1. cubic Mg2GeO4 (Fd-3m, cubic): r2SCAN lattice constant a 8.242 Å; vs lab value: a = 8.255 Å (spinel, high-pressure form)
2. hexagonal Sr2H3NO6 (P-62m, hexagonal): PBEsol static dielectric constant 9.1
3. orthorhombic AlGaInAs3(010) surface (Imm2, orthorhombic), d_slab = 4.2 Å: RPBE (remark: doubtful: it includes the strain energy of another functional's geometry) surface energy 0.35 J/m²
4. CrSi (P213), neutral Cr vacancy, 32-atom cell: PBEsol mean outward shift of the defect site's first shell of neighbours -0.036 Å, largest shift of a host atom 0.207 Å
5. trigonal Ti3Zr2HfN6 (P3m1, trigonal): r2SCAN density of states within about 0.4 eV of the Fermi level 0.368 states/eV per atom
6. monoclinic FeNi(001) surface (P2/m, monoclinic), d_slab = 14.4 Å: CHGNet 0.3.0 (machine-learned potential) surface energy 1.09 J/m²
7. NbW3S3Se4Te (Cm): LDA volume 19.7 Å³ per atom
8. rhombohedral In2PAs(11-20) surface (R3m, rhombohedral), d_slab = 8.6 Å: PBE+D3(BJ) ionization energy 5.06 eV